Computed values

Crystal & Symmetry & System & Theory & Remark & Result \\
\hline
Rb2BaSn2Se4 & C2/m & Sb substituting for Se (6-fold site), 1 in 12 & r2SCAN & - & energy of substitution 1.95 eV \\
Hg₃S₂Se (010) surface & Cmc2₁ & 3.6 Å slab & PET-MAD-S 1.6 (machine-learned potential) & - & surface energy per unit area 0.18 J/m² \\
Pt₃AuSb₈ (0001) surface & R-3 & 3.8 Å slab & HSE06 & - & electron work function 4.29 eV \\
TiTaB3 & Cmcm & (001) surface, 9.2 Å film & PBEsol & - & DOS within ~0.2 eV of E_F 0.344 states/eV per atom \\
ferropseudobrookite (FeTi₂O₅) & - & neutral V_O center (next to 2 Fe and 2 Ti), 48-atom simulation cell & PBEsol0 & doubtful: differences from other cells or methods may come from unequal k-meshes, smearings or other settings & cell spin magnetic moment 24 μB \\
Y₄Se₃O₂ & C2/m & P_Se center (6-fold site), site fraction 1/9 & r2SCAN & - & unit-cell parameter a 12.69 Å; b-axis lattice constant 3.900 Å; cell parameter along the c axis 8.836 Å; doped-site bond distance d_avg, averaged over the 6 nearest neighbours 2.736 Å; ΔV/V (per-atom volumes) 0.446 % \\
ScNbSi & P4/nmm & - & PBEsol & - & DOS within ~0.2 eV of E_F 0.959 states/eV per atom \\
NbPt₄Pd₂ (110) surface & C2/m & 10.7 Å slab & r2SCAN & - & DOS within ~0.2 eV of E_F 0.645 states/eV per atom \\
Ta₄WMo (110) surface & P4/mmm & 9.1 Å slab & r²SCAN+SOC & - & surface energy per unit area 2.78 J/m² \\
CrB-type LaGa & Cmcm & (100) surface, 4.5 Å film & HSE06 & - & electron work function 2.59 eV \\
Mn5Si3-type Zr₅Si₃ & - & Ag_Zr center (8-fold site), site fraction 1/20 & PBEsol & - & energy of substitution 2.08 eV \\
Sc₈C₂N₃ (110) surface & C2/m & 16.6 Å slab & mBEEF & - & electron work function 3.24 eV \\